First-principles data

1. AlNi<sub>7</sub> (space group Fm-3m, No. 225), (331) facet: r2SCAN specific surface energy 2.38 J/m^2
2. H<sub>10</sub>MgRb<sub>2</sub>Si<sub>2</sub>Zn<sub>2</sub> (space group C2/c, No. 15), (111) facet: r2SCAN specific surface energy 0.22 J/m^2
3. eta-N<sub>3</sub>Ta<sub>2</sub> (space group Pnma, No. 62), (013) facet: r2SCAN specific surface energy 1.64 J/m^2
4. rubidium copper arsenide Rb2CuAs (space group Cmcm, orthorhombic), (310) facet: r2SCAN+rVV10 specific surface energy 0.38 J/m^2
5. O<sub>8</sub>PbSn<sub>3</sub> (space group P2/m, No. 10), (100) facet: r2SCAN+rVV10 specific surface energy 1.40 J/m^2
6. Li2BiSbO6 (space group P2221), (100) surface, another cut: r2SCAN (remark: may be polar) specific surface energy 1.64 J/m^2
7. Al<sub>2</sub>MgN<sub>4</sub>Sn (space group P-42<sub>1</sub>c, No. 114), (101) facet: r2SCAN specific surface energy 2.36 J/m^2
8. SbTe<sub>2</sub>Zn<sub>3</sub> (space group Cmc2<sub>1</sub>, No. 36), (010) facet: r2SCAN+rVV10 specific surface energy 0.42 J/m^2
9. Ge<sub>7</sub>Hf<sub>10</sub> (space group P-31m, No. 162), (20-21) facet: r2SCAN specific surface energy 1.93 J/m^2
10. AlCaPd<sub>4</sub> (space group P4/mmm, No. 123), (100) facet: r2SCAN specific surface energy 1.41 J/m^2
11. BeIn2O4 (space group Pnma), (110) surface: r2SCAN specific surface energy 1.51 J/m^2
12. Au<sub>4</sub>Pd<sub>5</sub>Sn (space group Cmmm, No. 65), (131) facet: r2SCAN specific surface energy 1.28 J/m^2